| Formula | Space group | Functional | Result |
|---|---|---|---|
| Cs6PbSe4 | P63mc | r2SCAN+rVV10 | band centre from the valence band top (filled shells, Se 4p) -1.35 eV |
| Na2GaMoF8 | Cmmm, #65 | r2SCAN+U | electron density of states mass 0.58 m_e; effective density of conduction states at 300 K 1.1e+19 per cm³; distance to the next conduction band of its spin 1.12 eV; distance to the conduction bottom of the other spin 0.26 eV; hole mass 17 m_e; hole density of states mass 12 m_e |